lanthanum palladium tin germanide (LaPdSnGe) in Cmcm was studied in r2SCAN, where its absorption of a small sphere in water (400 to 700 nm) equals 16 μm²/μm³ and its absorption of a small sphere in water (700 to 1350 nm) equals 7.1 μm²/μm³.
ZnBrCl in Cmc2₁ was studied in r²SCAN with spin–orbit coupling, where its valence split off energy equals 0.32 eV, its valence spin splitting equals 0.00 meV, its valence spin splitting coefficient α equals 0.10 eV Å, its conduction spin splitting equals 0.00 meV and its conduction spin splitting coefficient α equals 0.11 eV Å.
CoPdPt3 in C2/m was studied in r2SCAN, where its volume equals 15 Å³ per atom.
SrPuO2(TeO3)2 in C2/m was studied in r²SCAN+rVV10, where its hole mass within layers equals 15 m_e, its hole density of states mass equals 11 m_e, its effective density of valence states at 300 K equals 9.4e+20 per cm³, its distance to the next valence band of its spin equals 0.15 eV and its distance to the valence top of the other spin equals 0.38 eV.